Simulation summary

ordered In0.75Ga0.25P0.75Sb0.25 (space group Cm, No. 8) by PET-OMAD-S (machine-learned potential) → bulk modulus 59 GPa
C6H10N2O4 (space group Ibam, No. 72) by MGGAC → calculated smallest direct gap 1.963 eV